DFT results

Crystal & Symmetry & Method & Density [g cm⁻³] & Signed distance to the hull of all other phases (positive above) [meV atom⁻¹] \\
\hline
hexagonal CrB3O6 & No. 176 & r2SCAN+U & 2.73 & 51 \\